Computed values

Calculations on MgHgSe2 (space group P-4m2) with a fit to the RPA's screening (on r2SCAN's bands) yield a range-separation parameter μ of 1.15 Å⁻¹. Calculations on Ca2BaPN (space group Cc) with DFT (r2SCAN) yield a net magnetic moment μ of 0.00 μB per atom. With DFT (r2SCAN), we obtain for YGe2 (space group I4_1/amd) a formation enthalpy of -0.57 eV per atom. Calculations on bismuth monobromide (space group C2/m) with rev-vdW-DF2 yield a volumetric mass density of 6.82 g/cc and a ΔE vs. competing phases of 23 meV/atom. Calculations on ZnKHF2 (space group P4/mmm) with the Bethe-Salpeter equation (on r2SCAN's bands) yield a BSE-calculated electron–hole binding energy of the lowest-lying spin-singlet exciton of 0.659 eV, an energy of the first bright exciton relative to the lowest singlet exciton of 0.000 meV, a first bright exciton's total oscillator strength of 2.78 per nm³, a polarization-maximized oscillator strength of the lowest bright excitonic transition of 8.3 per nm³ and an E(S_1) − E(T_1) of 399.2 meV. With DFT (r2SCAN), we obtain for lutetium nickel borocarbide (space group I4/mmm) a net magnetic moment μ of 0.00 μB per atom. With DFT (r2SCAN), we obtain for MgBiO3F (space group Amm2) a volumetric mass density of 6.63 g/cc, a ΔE vs. competing phases of 108 meV/atom and an atomization energy per atom of 4.13 eV per atom. With r2SCAN+rVV10, we obtain for Zn2InN2F (space group I-4m2) an average volume per atom of 13.5 A^3/atom. Calculations on Heusler GaTiRu2 with DFT (r2SCAN) yield a formation enthalpy of -0.68 eV per atom. Calculations on Rb2Nb4O5F2 (space group I4/mmm) with PBEsol with the coupling to phonons yield an electronic specific heat coefficient γ of 6.45 mJ/(mol K²). Calculations on titanium oxysulfate (space group P2_1/c) with r2SCAN+rVV10 yield a formation enthalpy of -2.25 eV per atom. In the lab, TiO(SO4) (phase not stated) shows a formation enthalpy of -1637 kJ/mol, or -2.4238 eV/atom (298 K). Calculations on Zr2NaN3 (space group Immm) with PBEsol, harmonic yield a minimum PBEsol ω_opt at Γ (< 0 if imaginary) of 154 cm^-1, a PBEsol wavenumber of the highest mode at q = 0 with no LO-TO correction of 612 cm^-1, a PBEsol frequency of the softest cell-doubling mode (negative values denote imaginary modes) of 71 cm^-1, a PBEsol minimum phonon frequency ω_min (negative if imaginary, otherwise set to 0) of 0 cm^-1, a highest phonon frequency calculated with PBEsol of 659 cm^-1 and a PBEsol mean phonon frequency ⟨ω⟩ of 345 cm^-1.